Crystal & Symmetry & System & Method & Remark & Result \\
\hline
gallium monoarsenide (GaAs) & - & hydrogen–vacancy defect pair (H_i–V_Ga) & HSE06 & v_Ga–H_i can rearrange into a lower defect & acceptor ionization energy (0/−) 0.22 eV; acceptor level (0/−) below Ec 1.13 eV; double acceptor level (−/2−) above Ev 0.43 eV; double acceptor level (−/2−) below Ec 0.92 eV \\
LiTlHPO3 & C2 & chlorine replacing oxygen (Cl_O), 4c site (0.15, 0.56, 0.59) & HSE06 & - & transition level (+/−) above Ev 3.35 eV; transition level (+/−) below Ec 1.78 eV \\